| crystal | space group | case | method | remark | result | measured |
|---|---|---|---|---|---|---|
| ordered Ba$_{0.5}$Sr$_{0.5}$Al$_2$ | F-43m, no. 216 | - | PBEsol | - | formation energy -0.3 eV/atom | - |
| ordered Mg$_{0.4}$Hg$_{0.6}$Se$_{0.6}$Te$_{0.4}$ | R3m, no. 160 | under biaxial strain of +1.5% in the (0001) plane | PBEsol | - | energy relative to the unstrained cell 3.191 meV/atom; mean in-plane stress, positive in tension 1.122 GPa | - |
| β-Ga2O3 | C2/m | +1.5% biaxial strain in the (010) plane | PET-OMAD-S (machine-learned potential) | - | energy relative to the unstrained cell 5.038 meV/atom; mean in-plane stress, positive in tension 4.971 GPa | - |
| O1-nickel dioxide | - | +1.5% strain applied along the [1-100] axis | r2SCAN+D3(BJ) | without LO-TO splitting | highest zone-center phonon frequency 673 cm-1 | - |
| ordered Hg$_{0.2}$Zn$_{0.8}$S | I-4, no. 82 | +1.6% equibiaxial strain in (001), other strain components zero | r2SCAN | - | computed smallest direct gap 1.762 eV | - |
| CrCaOS | Cmc2$_1$, no. 36 | - | HSE06 | doubtful | largest spin moment on one atom 3.018 μB | - |
| In$_2$Sc$_3$YN$_6$ | P3m1, no. 156 | under biaxial strain of +3% in the (10-10) plane | r2SCAN | - | lowest optical phonon at the zone centre (negative if imaginary) 62.56 cm⁻¹ | - |
| W$_2$V$_5$Ti | I4/mmm, no. 139 | - | HSE06 | - | formation energy 0.0 eV/atom | - |
| Sn$_2$SiGe$_3$ | P3m1, no. 156 | - | HSE06 | - | computed band gap 0.0 eV | - |
| CdSe | P42/mnm | - | PBEsol | - | computed band gap 0.7 eV | CdSe (P63mc): band gap = 1.8 eV (295 K) |
| SnAl$_2$GaCo$_4$ | Pmmm, no. 47 | - | PBEsol | - | net magnetic moment 0.2 μB/atom | - |
| Au$_2$RhLa | I4/mmm, no. 139 | - | PBEsol | - | bulk modulus 132 GPa | - |